Simulation summary

Q: What does DFT-PBE give for ordered Sn<sub>0.5</sub>Si<sub>0.5</sub>O<sub>2</sub> (F-43m) (remark: without LO-TO splitting)?
A: The maximum zone-center phonon frequency (no LO-TO splitting) is 1045 cm^-1.

Task: estimate the MACE-MPA-0 (machine-learned potential) result for BaInAlO4 (R3m) (remark: without LO-TO splitting).
Answer: maximum zone-center phonon frequency (no LO-TO splitting) 722 cm^-1